Computed values

crystal & symmetry & method & remark & result \\
\hline
yttrium iodide (YI$_{2}$) & P$\bar{3}$m1 & r2SCAN+rVV10 & - & magnetic moment 0.00 μB per atom \\
bismuth gold oxide (BiAu$_{3}$O$_{6}$) & R3m & r²SCAN & - & calculated density 9.06 g/cc; decomposition energy (negative if stable) 87 meV/atom; atomisation energy per atom 3.33 eV per atom \\
(N$_{2}$O)(PF$_{5}$)$_{7}$ & P3m1 & r²SCAN & - & electronic dielectric permittivity ε$_{el}$ (r2SCAN meta-GGA) 1.79 \\
nickel cobalt oxide (Ni$_{2}$Co$_{3}$O$_{8}$) & C2/m & r²SCAN & - & enthalpy of formation -1.16 eV per atom \\
Hg$_{2}$Zn$_{2}$TeSe$_{3}$ & C2 & r2SCAN+rVV10 & - & incompressibility 56 GPa \\
Cu3TaSe2S2 & Pmn21 & r²SCAN & - & electronic dielectric permittivity ε$_{el}$ (r2SCAN meta-GGA) 11.17 \\
EuLu$_{6}$ZrMo$_{12}$O$_{48}$ & P1 & r²SCAN & the magnetic order is undecided & maximum local magnetic moment 6.47 Bohr magnetons; saturation magnetic polarisation J$_{s}$ 0.06 T; FM stabilisation energy against the most favourable competing order 0.0 meV per magnetic atom \\
KBaSr8Cu9P9 & R3m & r2SCAN+rVV10 & - & exfoliation energy 35.6 meV/Å^2; E$_{exf}$ (no vdW term) 28.7 meV/Å^2 \\